Computed values

Calculations on the gas-phase reaction Ni(MeCp)2 → Ni(MeCp) + MeCp with a collision-limit estimate on ωB97M-V//PBE0-D3(BJ) (remark: not checked against measurements; unsure, as CCSD(T) disagrees) yield a common logarithm of an upper bound on the high-pressure-limit rate constant in s⁻¹ at 200 °C of -16.8, a common logarithm of an upper bound on the high-pressure-limit rate constant in s⁻¹ at 300 °C of -10.4 and a common logarithm of an upper bound on the high-pressure-limit rate constant in s⁻¹ at 400 °C of -5.9.
Calculations on SrTiO$_{3}$ (perovskite, 8 f.u. cell, 7 Sn in place of Ti) (one quasi-random cell, stress-free, space group P-1) with DFT (LDA) (remark: not checked against measurements) yield a calculated bandgap energy of 2.68 eV.
Calculations on SiCl$_{2}$F$_{2}$ adspecies on the Si termination of TaSi$_{2}$(10$\bar{1}$2) with detailed balance with unit sticking on optB88-vdW//rev-vdW-DF2 (remark: the same calculation in rev-vdW-DF2 missed its lab check on binding energies) yield a log₁₀ of the desorption rate coefficient in s⁻¹ at 200 °C of 12.1, a log₁₀ of the desorption rate coefficient in s⁻¹ at 300 °C of 12.7 and a log₁₀ of the desorption rate coefficient in s⁻¹ at 400 °C of 13.1.
With G0W0@r²SCAN + r²SCAN relaxation energies, we obtain for N at an interstitial site in cubic AlP (remark: a lower state may be missing; not converged with the cell's size; not checked against measurements) a (+/0) charge transition level above the VBM of 0.65 eV and a (0/-) charge transition level above the VBM of 1.81 eV.
Calculations on the reaction Al(N(CH3)2)Cl* → Al(N(CH3)2)* + Cl* on IrAl(110) with non-spin-polarized r²SCAN+rVV10//rev-vdW-DF2 (remark: the same calculation in rev-vdW-DF2 missed its lab check; these minima needn't be the lowest) yield a forward energy barrier measured from the nearest reactant-side minimum along the reaction path of 0.220 eV and an activation energy for the back reaction from the local minimum just after the saddle point of 0.177 eV.
With LAK on r²SCAN geometries, we obtain for an In atom (bonded to 5 O; 3.94 Å from the defect) at an O vacancy holding one H (charge +1; as H on metal; the missing O was bonded to 3 In; nearest metals In at 1.6 Å, In at 2.2 Å, In at 2.4 Å, In at 3.1 Å and In at 3.8 Å) in amorphous In$_{2}$O$_{3}$ (a-In$_{2}$O$_{3}$) (remark: such values missed their lab check, which had only other elements; a learned potential made the glass; includes a lasting rearrangement of the glass) a C_Q(¹¹⁵In) of 271 MHz.
Calculations on an O atom (bonded to 1 In and 2 Zn; 2.18 Å from the defect) at an O vacancy (charge +2; the missing O was bonded to 1 In, 1 Ga and 2 Zn; nearest metals Zn at 1.9 Å, In at 2.4 Å, Zn at 2.8 Å, Ga at 2.8 Å and Ga at 3.6 Å) in amorphous In-Ga-Zn-O (In:Ga:Zn = 2:1:1) with DFT (r2SCAN) (remark: such values missed their lab check; a learned potential made the glass; includes a lasting rearrangement of the glass) yield a C_Q (e²qQ/h) of ¹⁷O of 6.08 MHz and an asymmetry parameter of the nuclear quadrupole interaction of 0.61.
With RPBE//rev-vdW-DF2, we obtain for W(CH$_{3}$)$_{6}$* → W(CH$_{3}$)$_{5}$* + CH$_{3}$* on Si-terminated tetragonal WSi$_{2}$(112) (remark: the reactant is unbound in this method, so this means little) an activation energy (E$_{a}$) relative to the adsorbed reactant state of 0.04 eV.
Calculations on an O atom (bonded to 1 In and 2 Ga; 3.04 Å from the defect) at an O vacancy (charge 0; the missing O was bonded to 2 In, 1 Ga and 1 Zn; nearest metals In at 1.4 Å, Ga at 1.6 Å, In at 2.5 Å, Zn at 2.6 Å and Ga at 3.7 Å) in amorphous In-Ga-Zn-O (In:Ga:Zn = 1:3:2) with LAK on r²SCAN geometries (remark: such values missed their lab check; a learned potential made the glass) yield a C_Q (e²qQ/h) of ¹⁷O of 3.52 MHz.
Calculations on an O atom (bonded to N, and to Si of the surface) of intact adsorbed Co(CO)3(NO) on bare Si(100) p(2×2) surface with tilted dimers (coverage 0.85 per nm²) with r²SCAN+rVV10 yield a d(O–N) of 1.46 angstrom, a d(O–Si_surf) of 1.72 angstrom and a height relative to the topmost heavy atom of the surface before adsorption of 1.1 angstrom.
Calculations on an isolated pair of neutral Mn and Tl atoms (lowest electronic state found, spin-unrestricted) with scalar-relativistic r²SCAN yield a ⟨S²⟩ value at R = 0.3 Å of 2.00, a ⟨S²⟩ value at R = 0.35 Å of 0.00, a ⟨S²⟩ value at R = 0.4 Å of 0.00, a ⟨S²⟩ value at R = 0.45 Å of 0.00, a ⟨S²⟩ value at R = 0.5 Å of 0.46 and a ⟨S²⟩ value at R = 0.6 Å of 0.00.
Calculations on silicon-alloyed rutile TiO$_{2}$ containing 1 Si in place of Ti per 8 formula units ((110) film clamped to the lattice of RuO2, space group P1) with DFT (LDA) (remark: not checked against measurements; for one orientation of the dopants) yield an elastic strain energy relative to the stress-free state of 126.7 meV per formula unit, a mean biaxial stress (negative if compressive) of 11.2 GPa, an in-plane misfit strain from the basal lattice constant (tensile positive) of -1.69 % and a c-parameter misfit strain imposed on the film plane (+ tensile, − compressive) of 6.31 %.